amorphous oxide with a metal composition of In:Ga:Zn = 3:1:1, H atom (of a hydroxyl; nearest O at 0.975 and 1.97 Å; its O has Ga at 1.88 Å (which has 4 O), Ga at 2.02 Å (5 O)) at interstitial H (charge -1; as a hydroxyl; nearest metals Ga at 2.4 Å, Ga at 2.4 Å, In at 3.0 Å, In at 3.0 Å and Zn at 3.3 Å) by LAK on r²SCAN geometries (remark: such values missed their lab check, which had only other elements; a learned potential made the glass; metals trap two of the electrons, and in HSE06 such forms are almost never as stable as charge +1; includes a lasting rearrangement of the glass) → ²H QCC (C_Q) 0.259 MHz, EFG asymmetry parameter η 0.11
Na adatom on Ta(110) by RPBE (remark: the same calculation in r2SCAN+rVV10 missed its lab check on barriers) → activation energy for adatom hopping along the easiest direction 0.033 eV
wurtzite Al₀.₆₇Sc₀.₃₃N(0001) film sandwiched between Si-terminated CoSi₂(111) electrodes under short-circuit conditions, 8 cation planes thick, ordered alloy with zigzag chains of the rarer cation, fluorite-type CoSi2 strained to fit the film, abrupt single-domain model, polarized from bottom to top, with one N vacancy in the outermost layer at the bottom interface, one per 83 Å², neutral cell, planes counted from the interface that the polarization points away from by r²SCAN+rVV10 (remark: not checked against measurements; an electrode reconstructed) → out-of-plane component of the cation–anion relative polar displacement for cation layer 7 0.50 Å, out-of-plane component of the cation–anion relative polar displacement for cation layer 8 0.55 Å
ordered Hf₀.₅Zr₀.₅O₂ (Pc), Al–Sc complex (Al_Zr–Sc_Hf), polar orthorhombic phase, Hf and Zr in alternate (001) planes, charge -1, spin 1/2, about C1 symmetry, nucleus: Al with 6 O at 1.92 to 2.00 Å, part of the defect, 1.94 Å from the atom with the most spin by DD-PBE0 on HSE06 geometries (remark: this charge is never the stable one) → ²⁷Al quadrupolar coupling constant 2.99 MHz, N↑ − N↓ in the atom's Voronoi cell -0.008 electrons
bare CoSi2(111), ending in a Si-Co-Si trilayer, ordered monolayer of the thiol C12H26S (R-SH → RS* + ½ H2, R = dodecyl), surface density 5.47 molecules per nm², 2 in each cell by rev-vdW-DF2 (remark: this kind of calculation missed its lab check) → film thickness from the topmost atom of the uncoated substrate to the topmost atom of the monolayer, ignoring hydrogen 16.8 Å
B3-type GaN with cation-site occupancies of 4.17% Sr and 4.17% Zr, 0 GPa, Ga₄₄Sr₂Zr₂N₄₈ quasirandom supercell, single configuration by HSE06 on r²SCAN+rVV10 geometries (remark: not checked against measurements) → total energy relative to the wurtzite structure 42.9 meV per formula unit
bare Ir(111) surface, Co atom (in C11H10Co2O5; bonded to 5 C and Co) of the adsorbed product of the step CCTBA → CO* + C11H10Co2O5* (CCTBA dissociates at its Co-C bond), adsorbate coverage of 0.98 per nm² by RPBE ΔSCF on r²SCAN+rVV10 geometries (remark: its lab check passed, but had no case like this; its calibration, in a metal, may not carry over; the product may have lower forms; a charge-transfer final state, so the main line may lie higher; less sure for a transition metal in a compound) → E_B(Co 2p3/2) (E_F = 0, calibrated to one experimental line) 779.70 eV
Mo(PhEt)2 adsorbed on Mo(110) precovered with 4.6 NH per nm², 1.75 nm² cell, PhEt: ethylbenzene by optB88-vdW//rev-vdW-DF2 (remark: the same calculation in rev-vdW-DF2 missed its lab check on clean surfaces) → E_ads (negative if bound) -1.34 eV, change in adsorption energy relative to the clean surface (positive = weaker binding) 0.77 eV
α-cristobalite SiO2(101) with 4.9 single silanols per nm², reaction O-BiCl2* + Sb(SiMe3)3 → O-BiCl(Sb(SiMe3)2)* + SiMe3Cl (ligand swap with a co-reactant; following O-H* + BiCl3 → O-BiCl2* + HCl; the grafted Bi is bonded to one O of the surface), 1.63 nm² cell by r²SCAN+rVV10 → R(Bi-Sb) in the transition-state geometry, new bond 2.91 Å, R(Si-Cl) in the transition-state geometry, new bond 2.47 Å, d(Sb–Si) at the TS (bond cleaved) 3.01 Å, d(Bi–Cl) at the TS (bond cleaved) 3.01 Å, lower bound on the size of the imaginary frequency along the reaction coordinate at the TS 109 1/cm
amorphous Ga-Zn oxide (Ga:Zn = 5:1), O atom (bonded to 2 Ga and 2 Zn; 3.97 Å from the defect) at an O vacancy holding two H (charge +2; as one H on metal and a hydroxyl; the missing O was bonded to 3 Ga; nearest metals Ga at 1.9 Å, Ga at 2.0 Å, Ga at 2.1 Å, Zn at 3.0 Å and Ga at 3.1 Å) by LAK on r²SCAN geometries (remark: such values missed their lab check; a learned potential made the glass) → oxygen-17 quadrupolar coupling C_Q 1.79 MHz
otherwise hydrogen-covered diamond (110) surface, reaction NH2* → NH* + H* (decomposition of an adsorbed fragment; the group's H moves to a surface C atom that is bonded to its site) at two bonded surface atoms (C-NH2 and bare C), 1.07 nm² supercell by HSE06-D3(BJ)//r²SCAN+rVV10 with a ωB97M-V cluster correction (remark: r2SCAN+rVV10 missed its lab check on barriers) → energy barrier 1.84 eV, reverse barrier height 1.87 eV
aluminum antimonide (AlSb) (F-43m), Si_Sb substitutional defect at a 30° Shockley partial with Sb core, Burgers vector 1/6⟨112⟩, line along ⟨110⟩, glide plane (111), core structure: glide set, with its core atoms paired along the line, one defect per 17.5 Å of line by HSE06 on r²SCAN geometries (remark: not checked against measurements) → most stable charge state at the dislocation core with the Fermi level at mid-gap -1 e, thermodynamically stable defect charge state in bulk, midgap Fermi level -1 e
amorphous oxide with a metal composition of In:Ga:Zn = 2:1:3, O atom (neighbours Zn at 1.92 Å (which has 4 O), Ga at 2.07 Å (5 O), Zn at 2.24 Å (5 O), In at 2.30 Å (5 O), In at 2.34 Å (5 O); 2.88 Å from the defect) at an O vacancy (charge +2; the missing O was bonded to 3 In and 1 Zn; nearest metals In at 2.3 Å, In at 2.3 Å, In at 2.4 Å, Zn at 2.8 Å and Zn at 3.3 Å) by r²SCAN (remark: such values missed their lab check; a learned potential made the glass) → oxygen-17 quadrupolar coupling C_Q -1.02 MHz, EFG asymmetry parameter η 0.69
initially bare Ru(10-10), after adsorbing 17.4 H per nm², 0.92 nm² cell by rev-vdW-DF2//r²SCAN+rVV10 (remark: r2SCAN+rVV10 missed its lab check on level shifts; r2SCAN+rVV10's magnetism here may be an artefact) → E_vac − E_F 5.30 eV, shift in work function (ΔΦ) caused by the surface modification 0.29 eV
interstitial Cl in amorphous In-Zn oxide (In:Zn = 1:3), mean over sites by HSE06 (remark: a learned potential made the glass; not checked against measurements; a lower hop is often missed; one hop doesn't show how mobile it is) → minimum hopping barrier E_b of Cl in charge state -1 1.29 eV
bare (110) face of NiAl, Cl atom (bonded to Nb) of intact adsorbed NbCl5, adsorbate coverage of 1.08 per nm² by r²SCAN on r²SCAN+rVV10 geometries (remark: a charge-transfer final state, so the main line may lie higher) → Bader charge on Cl in the core-hole state, including the charge of the hole 0.02 e, gain in QTAIM electron population of the adsorbate due to the core hole (exaggerates the charge transfer) 0.90
rhombohedral LaAlO₃ (R-3c), migration of the Sb interstitial, path: the lowest for long-range travel, charge +3 by GGA-PBEsol (remark: an unconfirmed saddle; not checked against measurements) → migration barrier 1.69 eV
Al atom at the coherent Ir/Ru interface with Ir(111) ∥ Ru(0001), Ir-site substitution 1.1 Å from the interfacial plane, one impurity atom per 0.77 nm², supercell of 1:1 surface unit cells, 0° in-plane rotation, 0.5% and 0.5% strain applied to Ru by r²SCAN (remark: not checked against measurements; an idealized interface, with no sites tried inside the Ru) → dopant or impurity segregation energy, bulk Ir substitutional site as zero (negative if trapped) 0.47 eV
Ga₂O₃ in the amorphous phase, Ga atom (bonded to 4 O; 3.34 Å from the defect) (the lower in coupling of 2 such) at an O vacancy (charge 0; the missing O was bonded to 3 Ga; nearest metals Ga at 1.4 Å, Ga at 1.5 Å, Ga at 2.3 Å, Ga at 3.3 Å and Ga at 3.3 Å) by r²SCAN (remark: such values missed their lab check; a learned potential made the glass) → C_Q(⁷¹Ga) -7.2 MHz, EFG asymmetry parameter η 0.66
gaseous Fe(C5H4Cl)(C5H5) (C5H4Cl has SMILES Clc1cc[cH-]c1), derived from the crystal (space group P21/c, 8 formula units per primitive cell), ordered approximation to a disordered crystal by rev-vdW-DF2 → dipole moment μ 1.76 D, average Fe–C bond length 2.031 Å
reaction Hf(HN(CH3)2)(N(CH3)2)3(NH2)* → Hf(N(CH3)2)3(NH2)* + HN(CH3)2* on Hf/N-terminated HfN(100) by harmonic transition-state theory on RPBE//rev-vdW-DF2 → log10 of the rate constant of the forward reaction in s⁻¹ at 200 °C 10.0, log10 of the rate constant of the forward reaction in s⁻¹ at 300 °C 10.5, log10 of the rate constant of the forward reaction in s⁻¹ at 400 °C 10.9, log₁₀(k_−1/s⁻¹), reverse step, per site with θ = 1 for each reacting adsorbate, T = 300 °C -0.4
3C-Ag, vacancy-mediated vanadium diffusion on the Ag sublattice, path: the lowest for long-range travel by GGA-PBEsol → migration barrier 0.89 eV
Na₂Si₂O₅ glass, reaction Na-O + H2 → Na-H + H-O of one molecule with one Na-O bond, at one 2.34 Å bond picked for a low transition state and for a low product, with the attacked Na bonded to 4 O, and the leaving O to 1 Si and 3 Na at angles of 101°, 104° and 135° to the bond by PBE0-D3(BJ) on r²SCAN+rVV10 geometries (remark: the same calculation in r2SCAN+rVV10 missed its lab check on reaction energies; a learned potential made the glass; other bonds change too; the search is unsure in glasses with a metal; the attacked bond doesn't fully break) → overall reaction energy from the free gas molecule and guest-free glass to the product (negative if downhill) 0.42 eV
amorphous oxide with a metal composition of In:Ga:Zn = 2:3:1, In atom (bonded to 6 O; 3.94 Å from the defect) at an O vacancy (charge +2; the missing O was bonded to 2 In, 1 Ga and 1 Zn; nearest metals In at 2.3 Å, In at 2.6 Å, Zn at 2.7 Å, Ga at 2.7 Å and In at 3.4 Å) by r²SCAN (remark: not checked against measurements; a learned potential made the glass; without the cell's charged background, about 0.2 eV higher per unit of positive charge; with the core hole its sign may differ) → initial-state In 1s core-level shift (CLS) from the mean In binding energy in the defect-free film 0.31 eV, defect-induced initial-state shift in the In 1s binding energy of the same atom 0.09 eV